First-principles data

| Formula | Space group | Case | Method | Result |
|---|---|---|---|---|
| ordered GaAs₀.₅P₀.₂₅Sb₀.₂₅ | I-4 | - | DFT-r2SCAN | mean atomic volume 23 Å³/atom |
| CrAuSe₄ | P2/m | - | DFT-PBEsol | calculated energy gap 0.0 eV |
| MgCd2Zn4O7 | Cm | +0.5% biaxial strain in the (001) plane | DFT-HSE06 | distance from oxygen to the furthest atom in its first coordination sphere 2.324 angstrom; perpendicular strain ε_⊥ along the (001) normal -0.547 % |
| ordered InP₀.₄As₀.₄Sb₀.₂ | Cm | - | DFT-HSE06 | calculated energy gap 0.4 eV |
| Mg₂Y₂LuIn | P-3m1 | (0001) biaxial strain, ε = -1.5% | PET-OMAD-S (machine-learned potential) | wavenumber of the lowest-lying optical phonon at the Brillouin zone centre (negative if imaginary) 71.03 1/cm |
| TiMo₂AlC₂ | P6₃/mmc | - | SevenNet-0 (machine-learned potential) | bulk modulus 182 GPa |
| Nb₂VAu | Ama2 | - | DFT-HSE06 | net magnetization 0.4 μB per atom |
| ordered ZrTiSi₀.₂₅Ge₀.₇₅ | I4mm | - | DFT-r2SCAN | D(E) averaged from about 0.4 eV below to about 0.4 eV above E_F 0.772 states/eV per atom |